rhombohedral Sc₂YGa₂N₅ in R3m was studied in DFT-r2SCAN, where its calculated E_gap equals 1.23 eV. Al2PAs in Pm (+1.6% uniaxial strain along [010], other dimensions held) was studied in PBE+D3, where its calculated E_gap equals 1.36 eV.